Computed values

DFT-r2SCAN gives an O atom (bonded to 1 Ga and 2 Zn; 2.86 Å from the defect) at interstitial H (charge +1; as a hydroxyl; nearest metals Ga at 2.3 Å, Zn at 2.6 Å, Zn at 2.8 Å, Ga at 3.3 Å and In at 3.5 Å) in amorphous InGaZnO4 of low density (5.24 g/cm³) (remark: such values missed their lab check; a learned potential made the glass) a C_Q(¹⁷O) of 5.56 MHz and an electric field gradient asymmetry parameter of 0.30.